Simulation summary

Calculations on PbThF8 in P-1, triclinic (gap: HSE06, wavelength: 589, thickness: 500) with HSE06 (with PBE's spin-orbit coupling added) yield a theoretical excess of the least direct gap over the band gap with spin-orbit coupling of 0.08 eV.